First-principles data

## rhombohedral TbYSe2 (terbium yttrium selenide) (space group R-3m, no. 166)
r²SCAN with the coupling to phonons results
Sommerfeld coefficient γ in r2SCAN: 8.78 mJ/(mol K²)

## hexagonal Sc2ReTc3 intermetallic (space group P6_3/mmc, no. 194)
r²SCAN with the coupling to phonons results
Sommerfeld coefficient γ in r2SCAN: 27.92 mJ/(mol K²)

## tetragonal Ni2Be6Si (nickel beryllium silicide) (space group I4_1/amd, no. 141)
r²SCAN with the coupling to phonons results
Sommerfeld coefficient γ in r2SCAN: 3.38 mJ/(mol K²)

## tetragonal Zr4N3 (zirconium nitride) (space group I4/mmm, no. 139)
r²SCAN with the coupling to phonons results
Sommerfeld coefficient γ in r2SCAN: 14.22 mJ/(mol K²)

## tetragonal Ca3YTe4 (calcium yttrium telluride) (space group P4/mmm, no. 123)
r²SCAN with the coupling to phonons results
Sommerfeld coefficient γ in r2SCAN: 5.95 mJ/(mol K²)

## monoclinic Nb5C4N (space group C2/m, no. 12)
r²SCAN with the coupling to phonons results
Sommerfeld coefficient γ in r2SCAN: 19.40 mJ/(mol K²)

## orthorhombic HoYRu2B4 (holmium yttrium ruthenium boride) (space group Pmn2_1, no. 31)
r²SCAN with the coupling to phonons results
Sommerfeld coefficient γ in r2SCAN: 28.69 mJ/(mol K²)

## tetragonal Ti3NbC4 (titanium niobium carbide) (space group I4/mmm, no. 139)
r²SCAN with the coupling to phonons results
Sommerfeld coefficient γ in r2SCAN: 6.18 mJ/(mol K²)

## cubic Tb4As3 (terbium arsenide) (space group I-43d, no. 220)
r²SCAN with the coupling to phonons results
Sommerfeld coefficient γ in r2SCAN: 27.17 mJ/(mol K²)

## Sc2MoTc3 (space group P63/mmc)
r²SCAN with the coupling to phonons results
Sommerfeld coefficient γ in r2SCAN: 17.10 mJ/(mol K²)

## tetragonal Ti2Mo2In intermetallic (space group I4/mmm, no. 139)
r²SCAN with the coupling to phonons results
Sommerfeld coefficient γ in r2SCAN: 11.47 mJ/(mol K²)

## cubic Zr4N3H (space group Pm-3m, no. 221)
r²SCAN with the coupling to phonons results
Sommerfeld coefficient γ in r2SCAN: 14.22 mJ/(mol K²)